Computed values

Measurements on CdO (Fm-3m) find a formation enthalpy of -62.35 kcal/mol (298 K).
Q: What does r2SCAN give for B1 CdO?
A: The energy of formation is -1.3 eV per atom.

Task: estimate the r2SCAN result for tetragonal La1 O10 Sr3 V3 [P4/mmm, no. 123].
Answer: density 5.73 g/cm³, energy above competing phases 5 meV/atom, cohesive energy 6.17 eV/atom and states at Fermi level 0.25 per eV per atom

Task: estimate the PBEsol result for Zr4GaN2 [P63/mmc] (remark: the magnetic order is undecided).
Answer: net moment 0.1 μB per atom

Task: estimate the r2SCAN result for hexagonal Al1 Ir3 Lu2 [P6₃/mmc, no. 194].
Answer: spin polarisation of the current, negative for the minority spin 0.00 %, lowest plasma frequency of any direction 2.68 eV, highest plasma frequency of any direction 3.24 eV, resistivity times mean free path 23.2 10⁻¹⁶ Ω m², resistivity times mean free path, along the best axis 19.6 10⁻¹⁶ Ω m² and resistivity times mean free path, along the worst axis 25.6 10⁻¹⁶ Ω m²